DFT results

1. Co3SeSi2S (space group #160): r2SCAN density of states within about 0.2 eV of the Fermi level 0.267 states/eV per atom, spin polarisation near the Fermi level 92.15 %, largest spin moment on one atom 0.388 μB
2. bismuth ferrite (BiFeO3) (space group #160): PBE formation energy -1.21 eV/atom
3. SnMoS2Se2 (space group #8): rev-vdW-DF2 density of states within about 0.2 eV of the Fermi level 0.364 states/eV per atom
4. Ir2NbMoO8 (space group #6): PBE mean distance from the Ir site to its 6 nearest neighbours 2.024 Å
5. Cu2PtV2O7 (space group Imma): r2SCAN magnetic moment 0.00 μB/atom
6. NbSeI2, 2D form, biaxial in-plane strain ε = -2.4%: PBEsol electron affinity 4.76 eV
7. Cu2ZnSnO4 (space group #164), 4 GPa: LDA magnetic moment 0.06 μB/atom
8. titanium monoantimonide (TiSb) (space group #225): LDA (remark: doubtful: it includes the strain energy of another functional's geometry) energy relative to the P63/mmc structure 160.1 meV/atom